crystal	symmetry	case	theory	DOS within ~0.2 eV of E_F [states/eV per atom]
NbPF	Cmmm	-	GGA-PBEsol	0.541
TaS2	-	sheet, +1% biaxial strain in its plane	PW91	0.542